Relaxed structures from a DFT study of C on Si's site near the interface of nitrided SiO2 on the polar faces of 4H-SiC

They can include metastable forms and reference structures, such as a clean host or a free molecule. Learned potentials proposed many of the starting structures, and made any amorphous part.

A periodic cell (C84H3N13O62Si121), relaxed in r2SCAN:
283
Lattice="11.0972 0 0 -0.4268 11.089 0 -0.4669 -0.38 26.8402" pbc="T T T"
C 8.002 0.702 0.516
C 2.047 2.062 0.711
C 3.297 7.285 0.693
C 0.22 7.944 0.68
C 10.145 2.933 0.794
C 6.356 6.517 0.758
N 5.016 1.375 0.925
C 1.228 5.056 0.869
N 8.386 8.783 0.884
N 5.415 9.565 0.864
N 2.462 10.246 0.938
N 10.556 10.968 0.891
N 7.106 3.606 0.966
N 4.205 4.282 0.977
N 9.26 5.822 1.008
Si 7.115 10.007 1.244
Si 9.739 1.131 1.299
Si 6.693 1.899 1.342
Si 5.038 7.851 1.279
Si 2.004 8.548 1.33
Si 10.058 9.285 1.293
Si 1.59 0.324 1.355
Si 3.772 2.587 1.368
Si 0.778 3.329 1.426
Si 8.789 4.133 1.428
Si 5.854 4.776 1.435
Si 2.956 5.513 1.43
Si 8.061 7.074 1.409
Si 4.149 10.756 1.362
Si -0.148 6.247 1.465
C 1.586 0.377 3.247
C 9.69 1.13 3.208
C 6.72 1.853 3.237
C 5.001 7.771 3.197
C 2 8.495 3.228
C 10.134 9.237 3.208
C 7.137 10.028 3.18
C 4.149 10.731 3.25
C 3.722 2.589 3.263
C 0.754 3.331 3.293
C 8.84 4.085 3.297
C 5.865 4.827 3.302
C 2.891 5.562 3.297
C -0.111 6.286 3.317
C 7.989 7.056 3.282
Si 8.844 10.485 3.844
Si 6.284 0.138 3.876
Si 3.294 0.867 3.893
Si 0.306 1.602 3.883
Si 8.415 2.349 3.887
Si 5.436 3.087 3.898
Si 2.461 3.826 3.916
Si 10.555 4.559 3.922
Si 7.566 5.326 3.922
Si 4.592 6.061 3.906
Si 1.599 6.785 3.909
Si 9.698 7.537 3.907
Si 6.706 8.297 3.859
Si 3.717 9.004 3.864
Si 0.729 9.737 3.872
C 6.279 0.136 5.78
C 3.293 0.87 5.788
C 0.303 1.604 5.777
C 8.416 2.348 5.783
C 5.437 3.091 5.789
C 2.451 3.832 5.8
C 10.552 4.567 5.803
C 7.562 5.322 5.804
C 4.585 6.061 5.795
C 1.591 6.789 5.8
C 9.692 7.535 5.794
C 6.698 8.281 5.77
C 3.714 9.001 5.774
C 0.73 9.734 5.773
C 8.839 10.478 5.753
Si 1.584 0.368 6.399
Si 9.692 1.107 6.394
Si 6.71 1.857 6.417
Si 3.731 2.597 6.412
Si 0.738 3.332 6.41
Si 8.836 4.081 6.408
Si 5.856 4.821 6.422
Si 2.879 5.561 6.417
Si -0.125 6.302 6.412
Si 7.982 7.048 6.418
Si 4.997 7.782 6.418
Si 2.01 8.511 6.422
Si 10.12 9.257 6.412
Si 7.131 9.997 6.406
Si 4.144 10.727 6.413
C 1.583 0.364 8.283
C 9.689 1.103 8.277
C 6.706 1.86 8.309
C 3.732 2.601 8.293
C 0.735 3.335 8.292
C 8.827 4.087 8.282
C 5.847 4.82 8.312
C 2.877 5.561 8.297
C -0.134 6.308 8.291
C 7.98 7.044 8.314
C 4.992 7.777 8.312
C 2.004 8.511 8.323
C 10.118 9.26 8.308
C 7.126 9.993 8.304
C 4.139 10.725 8.313
Si -0.118 -0.106 8.94
Si 7.985 0.627 8.939
Si 4.996 1.365 8.943
Si 2.033 2.078 8.893
Si 10.091 2.836 8.873
Si 7.13 3.591 8.94
Si 1.161 5.093 8.895
Si 9.265 5.803 8.936
Si 6.27 6.546 8.947
Si 8.41 8.772 8.944
Si 4.143 4.325 8.951
Si 3.286 7.279 8.96
Si 0.289 8.021 8.956
Si 5.419 9.494 8.951
Si 2.428 10.235 8.958
C 10.08 2.835 10.725
C -0.115 -0.097 10.849
C 7.983 0.632 10.84
C 4.988 1.365 10.841
C 2.039 2.068 10.756
C 7.132 3.597 10.837
C 1.158 5.105 10.757
C 9.264 5.8 10.84
C 6.268 6.545 10.845
C 8.409 8.779 10.841
C 4.141 4.327 10.861
C 3.273 7.271 10.869
C 0.272 8.019 10.867
C 5.409 9.484 10.855
C 2.418 10.229 10.872
Si 0.726 3.334 11.162
Si 8.859 4.064 11.449
Si 7.982 7.047 11.445
Si 1.584 0.394 11.512
Si 9.703 1.143 11.451
Si 6.694 1.872 11.452
Si 3.699 2.599 11.471
Si 5.858 4.821 11.486
Si 2.838 5.54 11.495
Si -0.129 6.276 11.495
Si 4.979 7.751 11.502
Si 1.977 8.496 11.497
Si 10.11 9.281 11.489
Si 7.115 9.999 11.468
Si 4.134 10.726 11.474
C 0.724 3.328 12.887
C 6.676 1.884 13.323
C 7.985 7.058 13.311
C 9.716 1.172 13.355
C 3.679 2.609 13.382
C 8.891 4.052 13.373
C 5.892 4.832 13.402
C 2.814 5.503 13.432
C 4.956 7.723 13.428
C 1.956 8.486 13.384
C 10.098 9.314 13.404
C 7.102 10.009 13.359
C 4.128 10.712 13.368
C 1.583 0.415 13.509
C -0.142 6.253 13.45
Si 0.35 1.839 13.915
Si 8.396 2.361 13.946
Si 2.204 3.736 13.901
Si -0.383 4.384 13.916
Si 7.647 5.332 13.937
Si 3.671 8.983 13.946
Si 6.247 0.16 13.962
Si 3.325 0.888 14.024
Si 5.412 3.128 14.002
Si 9.661 7.583 13.973
Si 6.687 8.263 13.986
Si 8.791 10.558 13.976
Si 4.538 5.962 14.066
Si 1.553 6.73 14.085
Si 0.703 9.742 14.089
C 0.73 3.301 15.209
H 6.697 8.253 15.467
O 8.374 2.201 15.589
O 7.916 5.461 15.556
O 3.467 8.941 15.571
O 8.535 10.754 15.617
N 6.29 0.41 15.705
O 3.629 0.971 15.652
O 4.527 5.674 15.707
N 9.472 7.778 15.686
N 5.364 3.106 15.765
N 0.713 9.42 15.84
N 1.611 6.788 15.861
Si 7.901 0.771 16.231
Si 5.051 1.466 16.308
H 0.717 3.275 16.298
Si 2.112 8.425 16.301
Si 8.965 6.314 16.447
Si 5.003 4.498 16.747
O 10.339 5.431 16.674
Si 10.448 8.767 16.722
Si 0.588 6.239 17.168
O 6.111 5.194 17.714
O -0.011 7.655 17.735
O 7.843 0.922 17.814
O 8.241 6.738 17.801
O 2.553 8.374 17.83
O 4.931 1.511 17.928
O 3.933 3.924 17.869
O 9.731 9.683 17.855
O 1.14 5.61 18.58
Si 6.878 6.334 18.559
O 5.997 7.688 18.732
O 0.325 0.646 18.788
Si 4.032 2.58 18.784
O 2.56 1.961 18.984
Si 10.013 10.51 19.21
Si 7.613 0.453 19.34
Si 2.419 8.793 19.369
O 2.05 10.369 19.388
O 6.054 10.36 19.404
Si 1.748 0.715 19.564
O 9.044 -0.089 19.79
Si 5.514 8.845 19.765
O 7.403 5.721 19.957
Si 0.641 6.27 20.017
O 3.916 8.744 19.97
O 10.115 5.914 20.122
O 1.36 7.768 20.082
O 7.356 1.813 20.218
O 4.666 2.78 20.252
O -0.411 9.835 20.561
Si 8.738 5.254 20.748
O 8.755 3.585 20.764
O 1.436 0.866 21.159
O 6.119 8.423 21.192
C 7.855 2.632 21.26
O 1.218 5.597 21.375
Si 5.276 2.544 21.727
O 6.754 3.274 21.817
Si 0.16 10.724 21.82
O 7.599 10.387 22.033
O 5.52 0.996 22.153
O 8.512 1.897 22.248
O 8.589 5.841 22.239
Si 6.65 9.171 22.5
O 10.459 0.204 22.685
Si 8.877 0.41 22.823
O 4.234 3.115 22.82
O 1.156 9.921 22.817
Si 1.359 5.717 22.975
O 7.487 8.086 23.305
Si 7.777 6.512 23.445
O 2.4 6.87 23.426
O 5.45 9.794 23.386
O 1.956 4.304 23.456
Si 5.311 0.206 23.556
O 6.393 5.697 23.66
O -0.019 6.052 23.744
O 3.728 0.149 23.778
Si 3.298 3.631 24.029
Si 2.017 10.339 24.132
O 8.518 0.1 24.395
O 4.606 7.328 24.713
O 6.079 0.93 24.813
O 4.22 4.694 24.828
Si 5.319 5.874 24.843
O 8.679 6.494 24.767
Si 3.001 7.502 24.78
O 2.541 9.027 24.892
O 2.715 2.506 25.044
O 1.546 0.135 25.131
Si 10.169 6.029 25.084
O -0.012 2.167 25.205
O 8.295 2.386 25.329
Si 7.583 0.902 25.466
O 10.016 4.461 25.485
Si 1.468 1.66 25.672
Si 9.765 2.903 25.819
O 2.532 6.693 26.116
O -0.277 7.144 26.108
O 6.172 5.884 26.209
H 0.811 4.683 26.619

A periodic cell (C84H3N13O62Si121, charge +1, net moment 1 μB), relaxed in r2SCAN:
283
Lattice="11.0972 0 0 -0.4268 11.089 0 -0.4669 -0.38 26.8402" pbc="T T T"
C 8.002 0.709 0.509
C 2.046 2.069 0.704
C 6.355 6.522 0.749
C 3.295 7.289 0.68
C 0.22 7.949 0.669
C 10.144 2.94 0.786
N 5.016 1.381 0.92
C 1.228 5.062 0.862
N 8.386 8.79 0.879
N 5.415 9.573 0.858
N 2.462 10.254 0.934
N 10.556 10.975 0.886
N 7.106 3.613 0.962
N 4.204 4.288 0.972
N 9.259 5.829 1.005
Si 7.115 10.016 1.231
Si 1.589 0.332 1.342
Si 9.738 1.139 1.287
Si 6.694 1.905 1.33
Si 5.038 7.86 1.266
Si 2.004 8.557 1.319
Si 10.058 9.294 1.281
Si 3.77 2.592 1.355
Si 0.778 3.334 1.415
Si 8.789 4.138 1.416
Si 5.853 4.781 1.424
Si 2.956 5.517 1.42
Si 8.061 7.082 1.398
Si 4.149 10.764 1.35
Si -0.148 6.253 1.454
C 1.586 0.383 3.24
C 9.691 1.136 3.201
C 6.72 1.86 3.231
C 5 7.777 3.188
C 2 8.501 3.22
C 10.134 9.243 3.201
C 7.137 10.035 3.173
C 4.149 10.737 3.243
C 3.722 2.595 3.256
C 0.754 3.337 3.286
C 8.839 4.091 3.29
C 5.865 4.833 3.295
C 2.89 5.568 3.291
C -0.112 6.292 3.31
C 7.988 7.062 3.276
Si 6.705 8.305 3.849
Si 8.843 10.493 3.833
Si 6.283 0.146 3.867
Si 3.293 0.874 3.883
Si 0.305 1.609 3.873
Si 8.414 2.357 3.877
Si 5.434 3.094 3.889
Si 2.46 3.833 3.906
Si 10.554 4.565 3.912
Si 7.565 5.333 3.912
Si 4.59 6.068 3.897
Si 1.597 6.791 3.9
Si 9.697 7.544 3.898
Si 3.716 9.012 3.855
Si 0.727 9.746 3.863
C 8.84 10.483 5.746
C 6.28 0.141 5.774
C 3.293 0.876 5.782
C 0.303 1.61 5.771
C 8.416 2.354 5.776
C 5.437 3.096 5.783
C 2.451 3.837 5.793
C 10.553 4.572 5.796
C 7.562 5.328 5.797
C 4.585 6.067 5.788
C 1.591 6.795 5.794
C 9.692 7.541 5.788
C 6.698 8.287 5.763
C 3.714 9.007 5.767
C 0.731 9.74 5.766
Si 1.585 0.373 6.393
Si 9.694 1.111 6.387
Si 6.712 1.861 6.41
Si 3.732 2.602 6.405
Si 0.74 3.337 6.402
Si 8.838 4.085 6.4
Si 5.857 4.826 6.415
Si 2.881 5.565 6.41
Si -0.123 6.306 6.405
Si 7.983 7.052 6.411
Si 4.999 7.786 6.411
Si 2.012 8.516 6.416
Si 10.121 9.261 6.405
Si 7.133 10.001 6.399
Si 4.146 10.731 6.406
C 1.582 0.37 8.277
C 9.688 1.109 8.271
C 6.705 1.868 8.304
C 3.732 2.608 8.288
C 0.734 3.342 8.286
C 8.826 4.094 8.277
C 5.847 4.827 8.307
C 2.876 5.568 8.292
C -0.136 6.315 8.285
C 7.979 7.051 8.308
C 4.99 7.784 8.307
C 2.003 8.518 8.318
C 10.117 9.267 8.303
C 7.125 10.001 8.298
C 4.138 10.732 8.307
Si -0.118 -0.102 8.938
Si 7.986 0.632 8.936
Si 4.998 1.369 8.941
Si 2.034 2.083 8.89
Si 10.093 2.84 8.869
Si 7.131 3.596 8.937
Si 4.145 4.331 8.948
Si 1.164 5.099 8.891
Si 9.267 5.809 8.934
Si 6.271 6.55 8.945
Si 8.412 8.776 8.941
Si 5.42 9.499 8.949
Si 3.287 7.284 8.957
Si 0.29 8.026 8.954
Si 2.43 10.24 8.956
C 10.077 2.842 10.72
C -0.116 -0.089 10.845
C 7.981 0.64 10.835
C 4.986 1.373 10.837
C 2.038 2.074 10.753
C 7.131 3.605 10.833
C 1.157 5.115 10.753
C 9.263 5.808 10.836
C 6.266 6.553 10.841
C 8.407 8.787 10.836
C 4.14 4.335 10.856
C 3.272 7.279 10.865
C 0.27 8.026 10.863
C 5.407 9.492 10.851
C 2.417 10.237 10.868
Si 0.721 3.345 11.161
Si 7.979 7.057 11.447
Si 1.58 0.403 11.517
Si 9.699 1.153 11.453
Si 6.691 1.883 11.454
Si 3.695 2.61 11.474
Si 8.855 4.074 11.452
Si 5.854 4.832 11.489
Si 2.834 5.549 11.498
Si -0.133 6.286 11.499
Si 4.975 7.761 11.505
Si 1.973 8.506 11.498
Si 10.106 9.291 11.492
Si 7.111 10.009 11.47
Si 4.13 10.736 11.476
C 0.724 3.334 12.885
C 6.675 1.892 13.321
C 7.984 7.066 13.308
C 9.714 1.179 13.352
C 3.679 2.618 13.379
C 8.891 4.059 13.37
C 5.892 4.839 13.399
C 2.813 5.51 13.43
C -0.142 6.26 13.448
C 4.955 7.731 13.425
C 1.954 8.494 13.38
C 10.097 9.322 13.401
C 7.1 10.017 13.357
C 4.127 10.72 13.365
C 1.582 0.422 13.506
Si 0.347 1.848 13.917
Si 2.201 3.745 13.904
Si -0.384 4.392 13.921
Si 7.646 5.341 13.94
Si 3.668 8.992 13.947
Si 6.245 0.17 13.967
Si 3.323 0.897 14.027
Si 8.393 2.369 13.95
Si 5.41 3.138 14.008
Si 9.658 7.593 13.977
Si 6.685 8.271 13.989
Si 8.788 10.567 13.979
Si 4.536 5.97 14.071
Si 1.551 6.74 14.09
Si 0.7 9.749 14.094
C 0.729 3.308 15.209
H 6.693 8.262 15.469
O 3.628 0.981 15.65
O 8.373 2.208 15.588
O 7.918 5.469 15.553
O 3.464 8.952 15.569
O 8.533 10.763 15.614
N 6.289 0.421 15.704
O 4.523 5.68 15.705
N 9.467 7.788 15.684
N 5.363 3.115 15.765
N 0.711 9.426 15.837
N 1.612 6.797 15.859
Si 7.899 0.779 16.238
Si 5.049 1.476 16.314
H 0.715 3.282 16.298
Si 2.111 8.434 16.307
Si 8.965 6.323 16.45
O 10.342 5.44 16.66
Si 10.445 8.777 16.725
Si 5.003 4.508 16.754
Si 0.589 6.245 17.169
O 6.114 5.206 17.709
O -0.012 7.662 17.729
O 7.839 0.93 17.817
O 8.243 6.745 17.802
O 2.553 8.382 17.832
O 4.93 1.521 17.93
O 3.932 3.932 17.868
O 9.728 9.694 17.852
O 1.141 5.616 18.576
Si 6.879 6.343 18.564
O 6 7.697 18.729
O 0.329 0.65 18.784
Si 4.031 2.59 18.789
O 2.56 1.969 18.986
Si 10.014 10.518 19.211
Si 7.612 0.46 19.347
Si 2.42 8.801 19.374
O 2.054 10.376 19.388
O 6.053 10.367 19.404
Si 1.75 0.721 19.565
O 9.046 -0.08 19.788
Si 5.516 8.852 19.767
O 7.405 5.725 19.957
Si 0.643 6.274 20.018
O 3.919 8.747 19.97
O 10.118 5.92 20.119
O 1.359 7.772 20.078
O 7.358 1.822 20.22
O 4.671 2.795 20.252
O -0.41 9.838 20.557
Si 8.741 5.26 20.748
O 8.758 3.592 20.766
O 1.436 0.87 21.159
O 6.123 8.427 21.191
C 7.859 2.641 21.262
O 1.225 5.599 21.372
Si 5.279 2.554 21.728
O 6.757 3.282 21.82
Si 0.161 10.726 21.818
O 7.595 10.398 22.03
O 5.518 1.004 22.149
O 8.516 1.905 22.249
O 8.593 5.853 22.237
Si 6.65 9.179 22.498
O 10.461 0.206 22.683
Si 8.879 0.416 22.818
O 4.237 3.126 22.82
O 1.157 9.922 22.814
Si 1.365 5.723 22.971
O 7.49 8.099 23.308
Si 7.778 6.524 23.441
O 2.407 6.875 23.421
O 5.447 9.801 23.384
O 1.956 4.311 23.46
Si 5.308 0.212 23.55
O 6.394 5.709 23.656
O -0.014 6.063 23.739
O 3.727 0.154 23.779
Si 3.301 3.639 24.028
Si 2.016 10.343 24.128
O 8.522 0.109 24.393
O 4.607 7.336 24.728
O 6.076 0.937 24.809
O 4.222 4.701 24.831
Si 5.322 5.88 24.837
O 8.68 6.503 24.766
Si 3.002 7.51 24.774
O 2.538 9.033 24.895
O 2.719 2.512 25.045
O 1.544 0.139 25.13
Si 10.17 6.037 25.072
O -0.012 2.175 25.198
O 8.292 2.398 25.327
Si 7.582 0.912 25.453
O 10.019 4.471 25.483
Si 1.468 1.666 25.66
Si 9.765 2.912 25.807
O 2.527 6.698 26.112
O -0.275 7.152 26.103
O 6.178 5.886 26.205
H 0.81 4.687 26.613

A periodic cell (C84H3N13O62Si121, charge +1, net moment 1 μB), relaxed in r2SCAN:
283
Lattice="11.0972 0 0 -0.4268 11.089 0 -0.4669 -0.38 26.8402" pbc="T T T"
C 7.98 0.682 0.514
C 2.026 2.048 0.71
C 3.286 7.269 0.692
C 0.207 7.931 0.678
C 10.122 2.919 0.784
C 6.34 6.502 0.75
N 5.002 1.363 0.914
C 1.213 5.044 0.862
N 8.373 8.771 0.879
N 5.401 9.55 0.858
N 2.448 10.236 0.935
N 10.541 10.956 0.887
N 7.093 3.594 0.957
N 4.19 4.269 0.969
N 9.249 5.809 1.001
Si 7.099 9.988 1.244
Si 9.725 1.117 1.296
Si 6.677 1.889 1.338
Si 5.025 7.837 1.278
Si 1.992 8.535 1.324
Si 10.044 9.272 1.289
Si 1.575 0.31 1.355
Si 3.756 2.575 1.36
Si 0.759 3.318 1.419
Si 8.774 4.122 1.423
Si 5.84 4.763 1.429
Si 2.942 5.499 1.427
Si 8.048 7.061 1.399
Si 4.136 10.743 1.357
Si -0.16 6.236 1.462
C 1.575 0.365 3.245
C 9.678 1.119 3.203
C 6.709 1.843 3.232
C 4.991 7.76 3.195
C 1.991 8.484 3.223
C 10.123 9.226 3.204
C 7.126 10.017 3.176
C 4.14 10.721 3.245
C 3.71 2.578 3.256
C 0.741 3.32 3.286
C 8.829 4.075 3.292
C 5.854 4.815 3.296
C 2.88 5.55 3.293
C -0.122 6.275 3.314
C 7.978 7.045 3.275
Si 8.834 10.474 3.839
Si 6.274 0.128 3.871
Si 3.284 0.857 3.887
Si 0.295 1.592 3.878
Si 8.404 2.341 3.882
Si 5.424 3.077 3.893
Si 2.45 3.816 3.909
Si 10.544 4.549 3.918
Si 7.555 5.316 3.916
Si 4.581 6.05 3.901
Si 1.589 6.774 3.905
Si 9.688 7.527 3.901
Si 6.697 8.286 3.855
Si 3.707 8.994 3.859
Si 0.719 9.726 3.868
C 8.834 10.47 5.748
C 6.274 0.128 5.776
C 3.287 0.863 5.783
C 0.296 1.597 5.772
C 8.409 2.341 5.778
C 5.43 3.083 5.784
C 2.444 3.823 5.794
C 10.546 4.559 5.798
C 7.556 5.314 5.799
C 4.579 6.053 5.79
C 1.585 6.781 5.796
C 9.686 7.527 5.79
C 6.693 8.273 5.766
C 3.708 8.994 5.769
C 0.724 9.726 5.769
Si 1.579 0.36 6.394
Si 9.687 1.099 6.389
Si 6.705 1.849 6.412
Si 3.726 2.59 6.407
Si 0.733 3.325 6.404
Si 8.832 4.073 6.403
Si 5.851 4.813 6.417
Si 2.874 5.553 6.412
Si -0.13 6.294 6.408
Si 7.977 7.04 6.414
Si 4.993 7.774 6.413
Si 2.006 8.503 6.418
Si 10.115 9.248 6.407
Si 7.127 9.989 6.401
Si 4.14 10.719 6.408
C 1.58 0.36 8.278
C 9.686 1.099 8.272
C 6.704 1.856 8.304
C 3.73 2.598 8.288
C 0.732 3.331 8.288
C 8.825 4.083 8.279
C 5.845 4.815 8.309
C 2.875 5.557 8.293
C -0.136 6.303 8.287
C 7.978 7.04 8.31
C 4.989 7.772 8.308
C 2.002 8.506 8.319
C 10.115 9.255 8.304
C 7.124 9.989 8.299
C 4.137 10.722 8.308
Si -0.12 -0.111 8.935
Si 7.984 0.623 8.936
Si 4.996 1.36 8.939
Si 2.032 2.074 8.888
Si 10.091 2.831 8.869
Si 7.129 3.586 8.937
Si 4.143 4.321 8.948
Si 1.162 5.09 8.892
Si 9.266 5.799 8.934
Si 6.27 6.541 8.944
Si 8.409 8.767 8.941
Si 5.419 9.489 8.947
Si 3.286 7.274 8.957
Si 0.289 8.017 8.953
Si 2.428 10.23 8.954
C 10.082 2.833 10.721
C -0.114 -0.097 10.844
C 7.984 0.632 10.837
C 4.99 1.366 10.836
C 2.04 2.068 10.75
C 7.135 3.595 10.834
C 1.162 5.107 10.756
C 9.268 5.799 10.839
C 6.271 6.544 10.841
C 8.41 8.779 10.837
C 4.143 4.327 10.859
C 3.276 7.27 10.866
C 0.274 8.018 10.864
C 5.411 9.484 10.85
C 2.42 10.229 10.867
Si 0.727 3.336 11.16
Si 9.703 1.144 11.45
Si 8.861 4.064 11.447
Si 7.985 7.048 11.444
Si 1.584 0.396 11.507
Si 6.696 1.873 11.451
Si 3.699 2.601 11.467
Si 5.861 4.822 11.484
Si 2.841 5.542 11.498
Si -0.126 6.278 11.497
Si 4.981 7.752 11.499
Si 1.979 8.497 11.493
Si 10.11 9.284 11.485
Si 7.115 10 11.467
Si 4.136 10.728 11.469
C 0.731 3.331 12.885
C 6.681 1.884 13.324
C 7.994 7.061 13.309
C 9.719 1.174 13.356
C 3.684 2.612 13.376
C 8.899 4.051 13.368
C 5.902 4.833 13.4
C 2.824 5.507 13.441
C 4.965 7.726 13.421
C 1.963 8.491 13.378
C 10.104 9.319 13.398
C 7.106 10.011 13.359
C 4.134 10.717 13.36
C 1.587 0.421 13.495
C -0.131 6.257 13.455
Si 0.354 1.843 13.913
Si 8.4 2.364 13.949
Si 2.209 3.74 13.902
Si -0.376 4.387 13.915
Si 7.661 5.334 13.934
Si 3.679 8.989 13.935
Si 6.25 0.162 13.963
Si 3.327 0.89 14.014
Si 5.416 3.129 13.993
Si 9.671 7.589 13.967
Si 6.694 8.264 13.985
Si 8.795 10.561 13.973
Si 4.553 5.969 14.065
Si 1.565 6.741 14.096
Si 0.71 9.752 14.075
C 0.733 3.303 15.209
O 7.959 5.457 15.547
H 6.703 8.253 15.466
O 3.625 0.97 15.644
O 8.374 2.204 15.597
O 3.483 8.964 15.559
O 8.535 10.757 15.618
N 6.291 0.413 15.716
O 4.575 5.697 15.71
N 9.495 7.79 15.68
N 5.362 3.103 15.754
N 0.725 9.453 15.825
N 1.638 6.82 15.875
Si 7.903 0.774 16.229
Si 5.042 1.47 16.302
H 0.716 3.279 16.298
Si 2.127 8.466 16.299
Si 8.995 6.325 16.44
Si 5.028 4.499 16.73
O 10.375 5.464 16.701
Si -0.632 8.795 16.702
Si 0.616 6.285 17.192
O 6.173 5.105 17.713
O 0.034 7.72 17.729
O 7.857 0.908 17.833
O 3.92 3.963 17.835
O 8.24 6.76 17.771
O 2.588 8.479 17.825
O 9.734 9.708 17.838
O 4.898 1.532 17.925
Si 6.911 6.278 18.539
O 1.159 5.703 18.624
Si 4.002 2.626 18.747
O 5.949 7.58 18.692
O 0.354 0.64 18.794
O 2.53 2.044 19.016
Si 10.066 10.488 19.206
Si 7.66 0.283 19.288
Si 2.494 8.889 19.366
O 6.124 10.215 19.354
O 2.154 10.47 19.419
Si 1.763 0.765 19.586
O 9.091 -0.135 19.822
Si 5.549 8.723 19.753
O 7.469 5.763 19.954
Si 0.682 6.448 20.031
O 3.97 8.77 19.991
O 10.149 6.449 20.143
O 1.467 7.887 20.114
O 4.669 2.843 20.214
O 7.285 1.583 20.31
O -0.348 9.819 20.549
O 9.195 3.957 20.657
Si 8.9 5.532 20.72
O 1.431 0.882 21.185
O 6.178 8.293 21.17
O 1.182 5.664 21.366
C 7.524 2.079 21.472
Si 5.078 2.493 21.714
Si 0.212 10.692 21.817
O 6.705 2.988 21.895
O 5.299 0.934 22.09
O 7.582 10.246 22.088
O 8.59 6.091 22.214
O 8.428 1.669 22.275
Si 6.557 9.062 22.517
O 10.48 0.112 22.696
O 4.11 3.122 22.796
O 1.202 9.903 22.822
Si 8.917 0.171 22.92
Si 1.302 5.743 22.966
O 5.296 9.742 23.255
O 2.358 6.874 23.43
Si 5.232 0.156 23.529
O 1.875 4.32 23.461
Si 7.739 6.512 23.487
O 7.291 8.061 23.493
O 6.4 5.6 23.662
O -0.073 6.068 23.739
O 3.689 0.163 23.905
Si 3.202 3.64 24.042
Si 1.993 10.308 24.186
O 8.563 -0.04 24.482
O 6.134 0.857 24.699
O 4.594 7.281 24.66
O 4.185 4.66 24.811
Si 5.303 5.827 24.825
O 8.643 6.473 24.806
Si 2.993 7.474 24.778
O 2.537 9 24.928
O 2.649 2.491 25.035
Si 10.139 6.012 25.092
O 1.48 0.095 25.151
O -0.05 2.129 25.193
O 8.294 2.312 25.286
Si 7.585 0.835 25.474
O 9.991 4.432 25.465
Si 1.422 1.629 25.68
Si 9.739 2.878 25.809
O 2.544 6.658 26.115
O -0.286 7.122 26.109
O 6.136 5.855 26.2
H 0.795 4.672 26.612
